Calculated properties

PBEsol + Landauer transport run on C at the asymmetric 31° grain boundary (-5 -3 4)/(-3 2 1) in θ-CuAl2, lowest arrangement found, 1.81 solute atoms per nm² (remark: the same calculation in r2SCAN missed its lab check on pure metals' clean boundaries) finished: ΔRA relative to the clean boundary = 0.159 fΩ m², areal resistance = 1.09 fΩ m², mean electron reflection probability for incidence from the (-5 -3 4) grain = 52.4 %, mean electron reflection probability for incidence from the (-3 2 1) grain = 50.9 %, Landauer G/A = 0.4736 ×10¹⁵ S/m²
harmonic transition-state theory on r2SCAN+rVV10//rev-vdW-DF2 run on the reaction CNH* → NH* + C* on Si-terminated tetragonal WSi2(112) (remark: the same calculation in rev-vdW-DF2 missed its lab check on barriers; the surface itself rearranges; the barrier may be too low, as DFT didn't follow the whole path) finished: log10(k1/s⁻¹), forward step, T = 200 °C = 3.8, log10(k1/s⁻¹), forward step, T = 300 °C = 5.5, log10(k1/s⁻¹), forward step, T = 400 °C = 6.7, 300 °C reverse rate constant per site at unit coverages, log10(k/s⁻¹) = 2.8
rev-vdW-DF2//r2SCAN+rVV10 run on GeH4 adsorbed on dried amorphous SiO2, with strained, exposed Si and 1.4 free OH per nm², coverage 0.69 per nm², intact (remark: the same calculation in r2SCAN+rVV10 missed its lab check; one small patch, and a learned potential made the glass; the surface is metastable, as it has a lower form) finished: adsorbate binding energy Eb (more negative = stronger binding) = -0.28 eV
rev-vdW-DF2 run on hydrogen transfer from adsorbed CH3CH2CH3 to the N-terminated ε-TaN(10-11) surface to form adsorbed CH3CH2CH2 finished: dTS(C-H), breaking bond = 1.48 Å, magnitude of the TS imaginary frequency with the slab atoms held fixed = 1057 cm-1, net atomic Bader charges summed over the adsorbate in the transition state = -0.38 e, ΔZPE‡ (forward) = -0.14 eV
B2GP-PLYP-D3(BJ)//ωB97X-D3(BJ) run on gas-phase dissociative ionization e⁻ + Zr(OMe)3(SMe) → Zr(OMe)2(SMe)⁺ + OCH3 + 2 e⁻ (remark: not checked against measurements) finished: thermochemical threshold at 0 K = 10.95 eV
r2SCAN-D4//ωB97X-D3(BJ) run on vapor-phase conversion of RhCl(PF3)2 into RhH(NH2)Cl(PF3)2 via NH3 oxidative addition (remark: the same calculation in ωB97M-V missed its lab check on transition metals' reaction enthalpies) finished: ΔrH(298 K) = -8.2 kJ mol⁻¹
rev-vdW-DF2//r2SCAN+rVV10 run on Mo(110) with 3.6 F/nm² on the terrace, etch step *MoF3 + *F → MoF4(g) (the Mo is an adatom, and takes F from the terrace), periodic surface cell, 1.12 nm² in area (remark: not checked against measurements; a structure isn't fully relaxed) finished: ΔEr for forming the adsorbed products, before they desorb = 0.14 eV, ΔEr to the lowest-energy adsorbed product found = -0.35 eV
DFT (r2SCAN) run on hydrogen interstitial (H_i) in a-In-Ga-Sn-O with In:Ga:Sn = 4:1:1, OH species in charge state +1, O–Sn bond length 2.10 Å, O–In bond length 2.22 Å, nonbonded H···O 1.6 Å to the next O (remark: a learned potential made the glass; this method's wavenumbers just missed their lab check) finished: harmonic O-H stretching frequency = 3085 cm-1, O-H bond length = 0.998 Å, Bader charge of H = 0.63 e
HSE06 at r2SCAN's lattice run on tetragonal hafnium(IV) silicate in I4_1/amd, #141, H in an interstitial position, charge -1, C2h symmetry, local vibrational mode: the highest of 2 (remark: rough, as the stretch pulls hard on its neighbours) finished: harmonic wavenumber = 2207 cm-1
transition-state theory on rev-vdW-DF2//r2SCAN+rVV10 run on a-Si3N4 slab terminated by NH2 (4.3 nm⁻²) and NH (4.3 nm⁻²), tricarbonyl(trimethylenemethane)ruthenium adsorbed on a full inhibitor layer of benzotriazole (bound by benzotriazole + NH2* → C6H4N3* + NH3; 3.4 per nm²), less one molecule per cell,, 1.16 nm² of surface per supercell (remark: not checked against measurements; one patch of a glass that a learned potential made; the slab has a lower form; with estimated vibrations) finished: Ea(molecular desorption, 250 °C) in the Arrhenius rate law = 0.50 eV, log10 of the molecular desorption rate constant in s⁻¹ at 150 °C = 11.6, log10 of the molecular desorption rate constant in s⁻¹ at 250 °C = 12.8
RPBE//rev-vdW-DF2 run on dissociation of adsorbed C2H6 into 2 adsorbed CH3 on the Si-terminated NiSi2(111) surface (remark: not checked against measurements) finished: reaction energy relative to isolated adsorbed species, without coadsorbate interactions = -0.77 eV
PBE0-D3(BJ) run on gaseous Sr(iPrCp)2 finished: smallest Sr-C interatomic distance, central atom to ligand = 2.768 Å, longest Sr-C bond length, centre to ligand = 2.788 Å, intrinsic atomic orbital charge on the central Sr = 1.90 e, Q_Bader of the central Sr = 1.52 e